Task: estimate the r²SCAN+rVV10 result for P63/mmc Ru(0001) on I4/mmm Ba2ZnN2(110).
Answer: closest atomic contact across the interface 1.79 angstrom and interfacial dipole energy 3.01 eV

Q: What does r²SCAN+rVV10 with HSE06 band edges give for Pnma Ca2SiO4(100) on F-43m AlAs(110)?
A: The E_v(Ca2SiO4) - E_v(AlAs) is -1.64 eV and the E_c(Ca2SiO4) - E_c(AlAs) is 2.31 eV.

Task: estimate the r²SCAN+rVV10 result for a film of LaCuO3(01-12) on MoSe2(0001) (remark: this method failed a lab check: work of separation).
Answer: work of separation per unit area 0.62 J/m²

Task: estimate the DFT (r2SCAN) result for Mo in Pd at 500 K.
Answer: ΔG_seg (bulk → GB) -0.216 eV, GB segregation energy at the energetically preferred site -0.500 eV and ΔV per solute atom -0.662 Å^3